[r²SCAN+U] Li3Cr2O5 (P-1): density = 4.05 g/cm³, energy relative to competing phases = 28 meV per atom, density of states at the Fermi level = 0.19 per eV per atom
[r²SCAN+U] CsNiO2 (Fd-3m): atomic volume = 18 A^3/atom